## amorphous InGaO_x (In/Ga = 1/1), In atom (bonded to 5 O; 2.46 Å from the defect) at an O vacancy (charge 0; the missing O was bonded to 3 In and 1 Ga; nearest metals Ga at 1.5 Å, In at 2.0 Å, In at 2.4 Å, In at 2.5 Å and Ga at 3.5 Å)
DFT (r2SCAN) results
remark: not checked against measurements; a learned potential made the glass; with the core hole its sign may differ
initial-state In 1s core-level binding energy shift relative to the In average in the defect-free film: 0.41 eV
initial-state contribution to the In 1s binding energy shift, referenced to the same atom with no defect present: 0.33 eV

## amorphous In-Zn oxide (In:Zn = 1:1), In atom (neighbours O at 2.09, 2.14, 2.17, 2.23 and 2.46 Å; H at 1.83 Å; nearest metal Zn at 2.80 Å; 1.83 Å from the defect) at an O vacancy holding two H (charge 0; as two H on metals; the missing O was bonded to 3 In and 1 Zn; nearest metals Zn at 1.9 Å, In at 2.1 Å, In at 2.2 Å, In at 2.8 Å and In at 3.0 Å)
DFT (r2SCAN) results
remark: not checked against measurements; a learned potential made the glass; with the core hole its sign may differ
initial-state In 1s core-level binding energy shift relative to the In average in the defect-free film: -0.05 eV
initial-state contribution to the In 1s binding energy shift, referenced to the same atom with no defect present: -0.03 eV